* 4H-SiC, substitutional zinc on the carbon site, 4H polytype, hexagonal (h) C site, neutral, 2 unpaired electrons, 1e20 defects/cm³, averaged over directions: HSE06 (partly with r²SCAN force constants) + T-matrix and Boltzmann transport (remark: the same calculation in r2SCAN missed its lab check; leaves out scattering by the defect's spin or reorientation; may not be converged in the phonon mesh; from a small supercell, whose images affect the defect strongly) LTC at 300 K with the defect modelled solely by its mass difference ΔM 227 W/m-K, lattice thermal conductivity at 300 K with defect scattering from force-constant changes only 170 W/m-K
* CH$_{2}$NCHC(CH$_{2}$)O* + O* -> CH$_{2}$C(O)CHNCH* + OH* on Cu (111): harmonic transition-state theory on r²SCAN+rVV10//rev-vdW-DF2 (remark: the same calculation in rev-vdW-DF2 missed its lab check on barriers) log10 of the site-normalized forward rate constant in s⁻¹ at unit coverages, 200 °C 3.0, log10 of the site-normalized forward rate constant in s⁻¹ at unit coverages, 300 °C 4.7, log10 of the site-normalized forward rate constant in s⁻¹ at unit coverages, 400 °C 6.0, log10 of the reverse rate constant in s⁻¹ at 300 °C, per site at unit coverages 5.5
* isolated neutral F–La atom pair, lowest electronic state found: scalar-relativistic r²SCAN splitting between the two lowest-energy electron configurations found (R = 0.9 Å) 0.05 eV, splitting between the two lowest-energy electron configurations found (R = 1.1 Å) 0.01 eV, splitting between the two lowest-energy electron configurations found (R = 1.2 Å) 0.01 eV, splitting between the two lowest-energy electron configurations found (R = 1.3 Å) 0.04 eV, splitting between the two lowest-energy electron configurations found (R = 1.4 Å) 0.08 eV, splitting between the two lowest-energy electron configurations found (R = 1.5 Å) 0.10 eV
* amorphous indium gallium zinc oxide with an atomic ratio of In:Ga:Zn = 1:2:1, In atom (with a share of the trapped electrons; neighbours O at 2.10, 2.30, 2.37 and 2.59 Å; nearest metal In at 2.76 Å; 1.81 Å from the defect) at an O vacancy (charge 0; the missing O was bonded to 3 In; nearest metals In at 1.8 Å, In at 2.0 Å, In at 2.6 Å, Ga at 3.4 Å and Ga at 4.0 Å): HSE06 ΔSCF on r²SCAN geometries (remark: not checked against measurements; a learned potential made the glass; includes a lasting rearrangement of the glass) In 3d XPS binding energy shift vs. the mean over In atoms in the defect-free film -0.57 eV
* amorphous In-Ga oxide (In:Ga = 3:1), Ga atom (bonded to 5 O; 2.68 Å from the defect) at an O vacancy (charge 0; the missing O was bonded to 1 In and 2 Ga; nearest metals Ga at 2.0 Å, In at 2.0 Å, Ga at 2.7 Å, Ga at 3.2 Å and In at 3.5 Å): DFT (r2SCAN) (remark: not checked against measurements; a learned potential made the glass; with the core hole its sign may differ) Ga 1s binding energy shift in the initial-state approximation, relative to the Ga mean in the pristine film -0.06 eV, initial-state Ga 1s core-level binding energy shift relative to the same atom in the defect-free structure 0.25 eV
* cubic GaAs, substitutional copper on the gallium site, charge -2, no free-carrier scattering, 1e20 defects/cm³: r²SCAN + T-matrix and Boltzmann transport (remark: this method missed its lab check on dopants that give free carriers; the change in the bonds probably reaches beyond the atoms calculated) mean rate of pure mass-difference scattering of phonons by defects at 0.5 THz 8.7e-05 ns⁻¹, mean rate of pure mass-difference scattering of phonons by defects at 1 THz 0.0017 ns⁻¹, mean rate of pure mass-difference scattering of phonons by defects at 1.5 THz 0.013 ns⁻¹, mean rate of pure mass-difference scattering of phonons by defects at 2 THz 0.11 ns⁻¹, mean rate of pure mass-difference scattering of phonons by defects at 3 THz 0.37 ns⁻¹, mean rate of pure mass-difference scattering of phonons by defects at 4 THz 0.059 ns⁻¹
* gas-phase reaction GaEt3 → GaEt2 + Et: PBE0-D3(BJ) r(Ga-C), leaving ligand, reactant geometry 1.974 Å, total Wiberg-Mayer bond index to the leaving ligand 0.86, inverse compliance constant of the breaking bond 217 N/m, QTAIM charge of the leaving ligand in the reactant -0.43 e, ΔE$_{elec}$ for dissociation into unrelaxed fragments 332 kJ/mol
* O vacancy with added H near the amorphous HfO$_{2}$/amorphous In$_{3}$GaZn$_{2}$O$_{8}$ interface, 1.2 Å into the amorphous In3GaZn2O8 from interface 1: DFT (r2SCAN) (remark: one site in one model; the defect moves or rebonds away from this site; a lower structure may be missing; the passivant doesn't stay bonded at the defect; not checked against measurements) reaction energy of passivation with H$_{2}$ as the atomic reservoir, E$_{F}$ at midgap of amorphous In$_{3}$GaZn$_{2}$O$_{8}$ (negative if exothermic) 0.27 eV
* amorphous Si$_{2}$N$_{2}$O surface with 1.7 NH$_{2}$/nm², 3.4 OH/nm² and 3.4 NH/nm², etch step (*NH)2(*O)Si(OH) + HF(g) → (*NH)2(*O)SiF + H2O(g) (HF replacing OH), at the Si that starts bonded to O at 1.62, O at 1.66, N at 1.70 and N at 1.73 Å, whose 1.62 Å bond breaks, 1.18 nm² cell: rev-vdW-DF2//r²SCAN+rVV10 (remark: r2SCAN+rVV10 missed its lab check on barriers; its edge-sharing tetrahedra may be unusually reactive; one patch of a glass that a learned potential made; one site of one small amorphous model; the surface is metastable, as it has a lower form) barrier height ΔE‡ above the adsorbed pre-reaction complex 1.22 eV, ΔE$_{TS}$ vs. isolated reactants 0.61 eV, ΔE‡_rev (adsorbed products → TS) 1.26 eV
* gas-phase reaction Al(hfac)(CH3)2 → Al(hfac)(CH3) + CH3, hfac: hexafluoroacetylacetonate: r²SCAN-D4//PBE0-D3(BJ) (remark: not checked against measurements) molar reaction enthalpy at 298 K 236.4 kJ/mol
* SiCl$_{2}$(CH$_{3}$)$_{2}$/Ru(0001): rev-vdW-DF2 shortest adsorbate-to-substrate Cl–Ru bond distance 2.62 Å, longest C–Si bond in the adsorbed species 1.86 Å, intra-adsorbate Si–Cl bond length 2.10 Å
* reaction Mo(N(CH3)2)* → Mo(CH3NCH2)* + H* on Si-terminated hexagonal MoSi2(10-11): RPBE//rev-vdW-DF2 (remark: the surface itself rearranges; the barrier may be too low, as DFT didn't follow the whole path) activation energy from the adsorbed reactant 0.99 eV
* α-GeSe in Pnma, Ru on Ge's site: r²SCAN+rVV10 (remark: this charge state isn't settled) nearest-neighbour Ru–Ge distance, charge state -2 2.40 Å, Ru off-site displacement, q = -2 1.01 Å
* Ga-Zn-O in the amorphous phase (Ga:Zn at. ratio 5:1), O atom (bonded to 2 Ga and 1 Zn; 2.99 Å from the defect) at interstitial H (charge -1; as a hydroxyl; nearest metals Ga at 2.3 Å, Zn at 2.4 Å, Ga at 2.5 Å, Ga at 2.6 Å and Ga at 2.7 Å): DFT (r2SCAN) (remark: not checked against measurements; a learned potential made the glass; metals trap two of the electrons, and in HSE06 such forms are almost never as stable as charge +1; includes a lasting rearrangement of the glass; without the cell's charged background, about 0.2 eV higher per unit of positive charge; with the core hole its sign may differ) O 1s binding energy shift in the initial-state approximation, relative to the O mean in the pristine film 0.39 eV, initial-state O 1s core-level binding energy shift relative to the same atom in the defect-free structure -0.01 eV
* LiRhSn4 in I4/mcm, r2SCAN structure: r²SCAN with spin–orbit coupling + Boltzmann transport with a constant mean free path (remark: the same calculation in r2SCAN missed its lab check; may not be converged; so anisotropic that a polycrystal's value can lie far from the mean) apparent Hall density at T = 295 K based on the magnitude of the average R$_{H}$ 5.02 ×10²² cm⁻³, Hall mobility per nm of mean free path at 295 K 0.355 cm² V⁻¹ s⁻¹
* the reaction Ti(NH)Cl* → TiCl* + NH* on N/Ti-terminated TiN(100): rev-vdW-DF2 (remark: this method puts whole depositions too far uphill) reaction energy E$_{rxn}$, non-interacting separate adsorbates 2.49 eV